First-principles data

We ran DFT-r2SCAN on the substitutional-interstitial Mn-O pair (Mn on the Cu site) in copper dialuminide (space group I4/mcm, no. 140) (θ-type cell of 96 sites, r = 5.69 Å, zero common host neighbours, 4 Al around O) (remark: the functionals find different magnetic states) and found that its Mn site moment, m(Mn) is 2.79 μB and its O site moment, m(O) is 0.00 μB.

When the manganese impurity atom on the (110) facet of tungsten (space group Im-3m, no. 229) (unreconstructed vicinal (5 4 -1) surface, steps along [1-11], terrace width 11.6 Å, one Mn per 8.2 Å of step length, Mn substituting for a surface-layer W atom at the foot of the step) is calculated with RPBE on rescaled PBEsol geometries, the Mn site moment, m(Mn) is 2.2 μB.

We ran PBEsol on r2SCAN geometries on a manganese substitutional on carbon in titanium silicon carbide (space group P63/mmc, no. 194) and found that its Mn site moment, m(Mn) is 0 μB.